Simulation summary

PBEsol gives Nb 6-atom cluster on the bare (001) face of tetragonal W2N (β-Mo2N-type) (lowest heaped or upright form) (remark: the surface is metastable, as it has a lower form) a shortest Nb-Nb internuclear distance in the cluster of 2.45 Å, a d_min(N_surf) of 2.05 Å, an overall charge state of the cluster from Bader charge analysis of 1.94 e, a Σm_Hirshfeld over the cluster atoms (spin only) of 0.0 Bohr magnetons and a cluster–substrate binding energy excluding the relaxation of the detached cluster (positive = bound) of 23.55 eV.